PBEsol gives AsGa2In2P2Sb in P2 (remark: without LO-TO splitting) a top zone-centre optical mode of 310 cm^-1.

PET-OMAD-S+D3(BJ) (machine-learned potential) predicts that Sb2Se5Sn in P1 (remark: without LO-TO splitting) has a top zone-centre optical mode of 245 cm^-1.

r2SCAN gives CoMnSnTi in F-43m (+1.5% biaxial strain in the (001) plane) (remark: without LO-TO splitting) a top zone-centre optical mode of 275 cm^-1.

r2SCAN predicts that Ag3Pt in Pm-3m (+2% biaxial strain in the (111) plane, other dimensions held) (remark: without LO-TO splitting) has a top zone-centre optical mode of 160 cm^-1.

PBEsol gives Ba2AuCu in Fm-3m (on the lattice of Ca2AuCu) (remark: without LO-TO splitting) a top zone-centre optical mode of 144 cm^-1.

PBEsol predicts that InGaAl2Sb4 in I-4 (remark: without LO-TO splitting) has a top zone-centre optical mode of 317 cm^-1.

PBEsol predicts that O3PbTi in C2/m (remark: without LO-TO splitting) has a top zone-centre optical mode of 661 cm^-1. When O3PbTi (tetragonal, P4mm) is measured, the highest zone-centre phonon is 794 cm⁻¹ (single crystal, A1(LO3) mode, Raman).

r2SCAN+rVV10 predicts that PbSeSnTe in Pmn2_1 (remark: without LO-TO splitting) has a top zone-centre optical mode of 179 cm^-1.